Q: What does WC give for La2CuAl6Si4 (10-11) [R-3m, rhombohedral] (thickness t = 10.8 Å)?
A: The density of states within about 0.2 eV of the Fermi level is 0.346 states/eV per atom.

Q: What does r²SCAN+SOC give for Ca3Ag2 (100) [P4/mbm, tetragonal] (thickness t = 4.0 Å) (remark: doubtful)?
A: The density of states within about 0.2 eV of the Fermi level is 0.783 states/eV per atom.

Q: What does PBEsol give for Rh2MoO6 (001) [P42/mnm, tetragonal] (thickness t = 9.0 Å)?
A: The density of states within about 0.2 eV of the Fermi level is 0.603 states/eV per atom.

Task: estimate the PBEsol+SOC result for Rh3CoGa4 [P4/mmm, tetragonal].
Answer: density of states within about 0.2 eV of the Fermi level 0.396 states/eV per atom, largest spin moment on one atom 0.437 μB and largest orbital moment on one atom, in size 0.023 μB

Q: What does HSE06 give for Pt5Ni (010) [Cmmm, orthorhombic] (thickness t = 11.6 Å)?
A: The density of states within about 0.2 eV of the Fermi level is 0.631 states/eV per atom, the spin polarisation near the Fermi level is -1.38 % and the largest spin moment on one atom is 1.521 μB.

Q: What does HSE06 give for In5Sn2 [C2/m] (remark: doubtful)?
A: The density of states within about 0.2 eV of the Fermi level is 0.393 states/eV per atom.

Q: What does rev-vdW-DF2 give for a thin film exposing the (11-20) face of TiSe (≈8-Å-thick layer)?
A: The density of states within about 0.2 eV of the Fermi level is 0.815 states/eV per atom.

Q: What does LDA give for RhNiP [P4/nmm]?
A: The density of states within about 0.2 eV of the Fermi level is 0.137 states/eV per atom.

Q: What does HISS give for the (10-10) surface of Zr6PdSe2 [P-62m] (6.4 Å film)?
A: The density of states within about 0.2 eV of the Fermi level is 1.085 states/eV per atom.

Task: estimate the PBEsol result for Mn5Fe2 (110) [C2/c, monoclinic] (thickness t = 7.9 Å) (remark: doubtful).
Answer: density of states within about 0.2 eV of the Fermi level 1.165 states/eV per atom, spin polarisation near the Fermi level 5.16 % and largest spin moment on one atom 3.288 μB

Task: estimate the r²SCAN+rVV10 result for YAg2Al (110) [Fm-3m, cubic] (thickness t = 9.5 Å).
Answer: density of states within about 0.2 eV of the Fermi level 0.516 states/eV per atom

Task: estimate the PBEsol result for the (100) surface of Ti2Te [C2/m] (14.1 Å film).
Answer: density of states within about 0.2 eV of the Fermi level 1.020 states/eV per atom

Task: estimate the r2SCAN result for La6SbTe3S2 (010) [C2/m, monoclinic] (thickness t = 6.5 Å).
Answer: density of states within about 0.2 eV of the Fermi level 0.528 states/eV per atom

Q: What does HSE06 give for Hf2Nb2C3 (001) [C2/m, monoclinic] (thickness t = 5.3 Å)?
A: The density of states within about 0.2 eV of the Fermi level is 0.457 states/eV per atom.

Q: What does r²SCAN+SOC give for Sr3In4Ga2 (010) [C2/m, monoclinic] (thickness t = 7.3 Å)?
A: The density of states within about 0.2 eV of the Fermi level is 0.657 states/eV per atom.

Q: What does r2SCAN give for Cu2GeSSe2 [Imm2]?
A: The density of states within about 0.2 eV of the Fermi level is 0.159 states/eV per atom.